First-principles data

- Ag5PdMg6 (space group P2/m, monoclinic): r2SCAN interband part of Im ε(ω) at a photon energy of 3 eV 4.6, interband part of Im ε(ω) at a photon energy of 5 eV 2.8
- SnPd4Y3 (space group Pm, monoclinic): r2SCAN interband part of Im ε(ω) at a photon energy of 0.5 eV 74, interband part of Im ε(ω) at a photon energy of 0.75 eV 47, interband part of Im ε(ω) at a photon energy of 1 eV 35, interband part of Im ε(ω) at a photon energy of 1.25 eV 26, interband part of Im ε(ω) at a photon energy of 1.5 eV 21, interband part of Im ε(ω) at a photon energy of 2 eV 15
- Ga6Rh5Ru (space group Immm, orthorhombic): r2SCAN interband part of Im ε(ω) at a photon energy of 3 eV 13, interband part of Im ε(ω) at a photon energy of 5 eV 4.6
- Cu2Pt9Mo (space group P4/mmm, tetragonal): r2SCAN interband part of Im ε(ω) at a photon energy of 0.5 eV 117, interband part of Im ε(ω) at a photon energy of 0.75 eV 83, interband part of Im ε(ω) at a photon energy of 1 eV 71, interband part of Im ε(ω) at a photon energy of 1.25 eV 68, interband part of Im ε(ω) at a photon energy of 1.5 eV 60, interband part of Im ε(ω) at a photon energy of 2 eV 30
- GaMn6Ge (space group P-6m2, hexagonal): r2SCAN interband part of Im ε(ω) at a photon energy of 3 eV 15, interband part of Im ε(ω) at a photon energy of 5 eV 9.6
- Hf3InP (space group Cmcm): r2SCAN interband part of Im ε(ω) at a photon energy of 0.5 eV 45, interband part of Im ε(ω) at a photon energy of 0.75 eV 28, interband part of Im ε(ω) at a photon energy of 1 eV 19, interband part of Im ε(ω) at a photon energy of 1.25 eV 19, interband part of Im ε(ω) at a photon energy of 1.5 eV 21, interband part of Im ε(ω) at a photon energy of 2 eV 18
- Ir2W (space group Pnma, orthorhombic): r2SCAN interband part of Im ε(ω) at a photon energy of 3 eV 33, interband part of Im ε(ω) at a photon energy of 5 eV 16
- Au2Pd4Y (space group I4/mmm, tetragonal): r2SCAN interband part of Im ε(ω) at a photon energy of 3 eV 15, interband part of Im ε(ω) at a photon energy of 5 eV 5.3
- SnAu8Ca3 (space group R3m, rhombohedral): r2SCAN interband part of Im ε(ω) at a photon energy of 0.5 eV 137, interband part of Im ε(ω) at a photon energy of 0.75 eV 82, interband part of Im ε(ω) at a photon energy of 1 eV 47, interband part of Im ε(ω) at a photon energy of 1.25 eV 37, interband part of Im ε(ω) at a photon energy of 1.5 eV 23, interband part of Im ε(ω) at a photon energy of 2 eV 12
- Al4AuCoY2 (space group Amm2, orthorhombic): r2SCAN interband part of Im ε(ω) at a photon energy of 3 eV 12, interband part of Im ε(ω) at a photon energy of 5 eV 8.9
- Sn4Ir2Ca3 (space group C2/m, monoclinic): r2SCAN interband part of Im ε(ω) at a photon energy of 3 eV 11, interband part of Im ε(ω) at a photon energy of 5 eV 6.8
- Sr2CaPd (space group Cmcm): r2SCAN interband part of Im ε(ω) at a photon energy of 3 eV 4.3, interband part of Im ε(ω) at a photon energy of 5 eV 2.2
- Ir2WTi3 (space group Cmmm, orthorhombic): r2SCAN interband part of Im ε(ω) at a photon energy of 3 eV 17, interband part of Im ε(ω) at a photon energy of 5 eV 14
- Ni2CaSi2 (space group I4/mmm, tetragonal): r2SCAN interband part of Im ε(ω) at a photon energy of 3 eV 8.7, interband part of Im ε(ω) at a photon energy of 5 eV 6.5
- RuFe4Mn (space group F-43m, cubic): r2SCAN interband part of Im ε(ω) at a photon energy of 0.5 eV 35, interband part of Im ε(ω) at a photon energy of 0.75 eV 82, interband part of Im ε(ω) at a photon energy of 1 eV 71, interband part of Im ε(ω) at a photon energy of 1.25 eV 51, interband part of Im ε(ω) at a photon energy of 1.5 eV 29, interband part of Im ε(ω) at a photon energy of 2 eV 27
- Ba3Mg9Zn2 (space group Immm): r2SCAN interband part of Im ε(ω) at a photon energy of 0.5 eV 88, interband part of Im ε(ω) at a photon energy of 0.75 eV 63, interband part of Im ε(ω) at a photon energy of 1 eV 39, interband part of Im ε(ω) at a photon energy of 1.25 eV 26, interband part of Im ε(ω) at a photon energy of 1.5 eV 21, interband part of Im ε(ω) at a photon energy of 2 eV 12
- Pd8Au2Sn (space group C2/m): r2SCAN interband part of Im ε(ω) at a photon energy of 0.5 eV 90, interband part of Im ε(ω) at a photon energy of 0.75 eV 62, interband part of Im ε(ω) at a photon energy of 1 eV 45, interband part of Im ε(ω) at a photon energy of 1.25 eV 33, interband part of Im ε(ω) at a photon energy of 1.5 eV 26, interband part of Im ε(ω) at a photon energy of 2 eV 18
- Sr3In4Ge2 (space group C2/m): r2SCAN interband part of Im ε(ω) at a photon energy of 3 eV 16, interband part of Im ε(ω) at a photon energy of 5 eV 4.4
- GaPdMgSr (space group R3m, rhombohedral): r2SCAN interband part of Im ε(ω) at a photon energy of 0.5 eV 23, interband part of Im ε(ω) at a photon energy of 0.75 eV 36, interband part of Im ε(ω) at a photon energy of 1 eV 31, interband part of Im ε(ω) at a photon energy of 1.25 eV 29, interband part of Im ε(ω) at a photon energy of 1.5 eV 15, interband part of Im ε(ω) at a photon energy of 2 eV 9.9
- Ta2Tl2O7 (space group Fd-3m, cubic): r2SCAN interband part of Im ε(ω) at a photon energy of 0.5 eV 15, interband part of Im ε(ω) at a photon energy of 0.75 eV 18, interband part of Im ε(ω) at a photon energy of 1 eV 19, interband part of Im ε(ω) at a photon energy of 1.25 eV 2.7, interband part of Im ε(ω) at a photon energy of 1.5 eV 1.9, interband part of Im ε(ω) at a photon energy of 2 eV 0.07
- IrSe2 (space group Pnma, orthorhombic): r2SCAN interband part of Im ε(ω) at a photon energy of 0.5 eV 18, interband part of Im ε(ω) at a photon energy of 0.75 eV 18, interband part of Im ε(ω) at a photon energy of 1 eV 6.3, interband part of Im ε(ω) at a photon energy of 1.25 eV 10, interband part of Im ε(ω) at a photon energy of 1.5 eV 19, interband part of Im ε(ω) at a photon energy of 2 eV 14
- Bi4La5Sb (space group I4/m, tetragonal): r2SCAN+rVV10 interband part of Im ε(ω) at a photon energy of 3 eV 11, interband part of Im ε(ω) at a photon energy of 5 eV 10
- Ga2Cu5Mg (space group P4/mmm, tetragonal): r2SCAN interband part of Im ε(ω) at a photon energy of 0.5 eV 43, interband part of Im ε(ω) at a photon energy of 0.75 eV 13, interband part of Im ε(ω) at a photon energy of 1 eV 6.7, interband part of Im ε(ω) at a photon energy of 1.25 eV 3.2, interband part of Im ε(ω) at a photon energy of 1.5 eV 1.9, interband part of Im ε(ω) at a photon energy of 2 eV 4.4
- Al3CuRu2 (space group Cmmm, orthorhombic): r2SCAN interband part of Im ε(ω) at a photon energy of 0.5 eV 22, interband part of Im ε(ω) at a photon energy of 0.75 eV 22, interband part of Im ε(ω) at a photon energy of 1 eV 24, interband part of Im ε(ω) at a photon energy of 1.25 eV 25, interband part of Im ε(ω) at a photon energy of 1.5 eV 19, interband part of Im ε(ω) at a photon energy of 2 eV 17